Al4C2SSe (space group I-4); r²SCAN; incompressibility: 116 GPa
Sr4Ni3PdIn4 (space group Pm, monoclinic), biaxial ε∥ = +2%, (010) plane; r²SCAN; a-axis lattice constant: 7.678 Å; b lattice parameter: 4.403 Å; cell parameter along the c axis: 8.547 Å; density: 6.278 g/cm^3; average nearest-neighbor distance: 2.869 Å; shortest In–X distance (X in the first shell): 2.725 Å
MoPt3 (space group Pm-3m, cubic), biaxially strained by +1.5% in the (001) plane, cell otherwise fixed; GGA-PBEsol; N(E) within ~0.2 eV of EF: 1.058 states/eV per atom; spin polarization near EF: 25.71 %; largest local spin magnetic moment μ_spin: 1.341 μ_B; energy difference ΔE with respect to the unstrained lattice: 11.83 meV atom⁻¹; average in-plane stress (tensile positive): 8.478 GPa
ordered Sn0.375Si0.625C (space group P3m1, trigonal), at 1 GPa; rev-vdW-DF2; average volume per atom: 13 Å³/atom